[PET-OMat-S (machine-learned potential)] Cl6 Fe1 K1 Y1 (P312) (remark: without LO-TO splitting): highest zone-center phonon = 257 cm-1
[DFT (r2SCAN)] CuPt-ordered Ga2PAs (remark: without LO-TO splitting): highest zone-center phonon = 357 cm-1